Computed values

Crystal	Functional	Remark	Base-10 logarithm of the per-site forward rate constant in s⁻¹ at 200 °C and unit coverages	Base-10 logarithm of the per-site forward rate constant in s⁻¹ at 300 °C and unit coverages	Base-10 logarithm of the per-site forward rate constant in s⁻¹ at 400 °C and unit coverages
the reaction Al(CH3CH(CH2)CH3)2* + TiCl4* → Al(CH3CH(CH2)CH3)2Cl* + TiCl3* on Al-terminated γ-TiAl(110)	harmonic transition-state theory on rev-vdW-DF2	this method missed its lab check on barriers; the program warned about an electronic state; a lower minimum lies just before the saddle	8.1	8.9	9.5